Computed values

Si(100)-(2×1), with one F on each dimer atom, one impact of a neutral 25 eV Ne atom, incident along the normal, on a line that passes 1.31 Å from Si 2.5 Å below the top and 0.63 Å from Si 3.9 Å below the top, slab at 0 K, depths below the host's highest atom, negative above it
functional: r²SCAN molecular dynamics
remark: one trajectory, not a mean
PE gain (t = 26.3 fs): 1.48 eV
PE gain (t = 30.7 fs): 3.41 eV
PE gain (t = 45.9 fs): 14.20 eV
PE gain (t = 69.8 fs): 9.86 eV
PE gain (t = 214.7 fs): 13.45 eV
PE gain (t = 343.7 fs): 10.88 eV